{"formula": "MoAl₅", "sg": "P6₃22", "case": "Zr substituting for Mo (Zr(Mo)), 1-in-8 replacement", "xc": "PBEsol", "remark": "doubtful", "substitution energy [eV]": 0.27}
{"formula": "ordered Hf₀.₂₅Zr₀.₇₅Bi", "sg": "Pmmn", "case": "Ta substituting for Hf (Ta(Hf)), 1-in-4 replacement", "xc": "optB88-vdW", "remark": "doubtful: it includes the strain energy of another functional's geometry", "substitution energy [eV]": 1.14}
{"formula": "Hf2ZrNi2Si3", "sg": "C2/m", "case": "Pd substituting for Ni (site 1 of 2), 1 in 12", "xc": "PBEsol", "substitution energy [eV]": 0.06}
{"formula": "chalcopyrite ZnSnAs₂", "case": "Mn substituting for Zn (Mn(Zn)), 1-in-8 replacement", "xc": "MACE-MPA-0 (machine-learned potential)", "substitution energy [eV]": 0.84}
{"formula": "Ni₂CuIn₂", "sg": "P-3m1", "case": "Co substituting for Cu (Co(Cu)), 1-in-6 replacement", "xc": "PBEsol", "substitution energy [eV]": 0.60}
{"formula": "WMo₂Se₂Te₄", "sg": "P-6m2", "case": "vanadium substituting for W, 1-in-4 replacement", "xc": "PBEsol", "remark": "doubtful: it includes the strain energy of another functional's geometry", "substitution energy [eV]": -0.63}
{"formula": "Zr₂WTi₂C₅", "sg": "R3m", "case": "B substituting for C (B(C)) (next to 3 Ti and 3 W), 1-in-20 replacement", "xc": "MACE-MPA-0 (machine-learned potential)", "substitution energy [eV]": -0.30}
{"formula": "ordered W₀.₇₅Mo₀.₂₅S₁.₂₅Te₀.₇₅", "sg": "P1", "case": "Sb substituting for S (Sb(S)) (site 4 of 5), 1-in-10 replacement", "xc": "r2SCAN+D3(BJ)", "substitution energy [eV]": 2.48}
{"formula": "FeB", "sg": "Cmcm", "case": "Sb substituting for Fe (Sb(Fe)), 1-in-12 replacement", "xc": "PET-OMat-S (machine-learned potential)", "substitution energy [eV]": 5.59}
{"formula": "Zr2InAl", "sg": "I4/mmm", "case": "Si substituting for Al, 1 in 8", "xc": "HSE06", "substitution energy [eV]": 0.13}
{"formula": "CrNi₈", "sg": "I4/mmm", "case": "Mn substituting for Ni (Mn(Ni)) (next to 1 Cr and 11 Ni), 1-in-24 replacement", "xc": "PBEsol", "remark": "doubtful", "substitution energy [eV]": -0.22}
{"formula": "In₃PAsSb", "sg": "Pm", "case": "Te substituting for As (Te(As)) (site 1 of 2), 1-in-4 replacement", "xc": "LDA", "remark": "doubtful: it includes the strain energy of another functional's geometry", "substitution energy [eV]": 0.34}